DFT results

1. orthorhombic Hf3WO8 [Immm], fixed Ir3WO8 cell: DFT (r2SCAN) (remark: without LO-TO splitting) maximum zone-center phonon frequency (no LO-TO splitting) 943 cm⁻¹
2. tetragonal RbMgH2F [P4/mmm], [110] axis strained by +2.25%, remaining dimensions unchanged: DFT (PBEsol) (remark: without LO-TO splitting) maximum zone-center phonon frequency (no LO-TO splitting) 1054 cm⁻¹
3. tetragonal ZrNbRe2 [P4/mmm]: PET-OMAD-S (machine-learned potential) (remark: without LO-TO splitting) maximum zone-center phonon frequency (no LO-TO splitting) 264 cm⁻¹
4. In5NP2As2 [R3m]: GFN1-xTB (tight binding) (remark: without LO-TO splitting) maximum zone-center phonon frequency (no LO-TO splitting) 442 cm⁻¹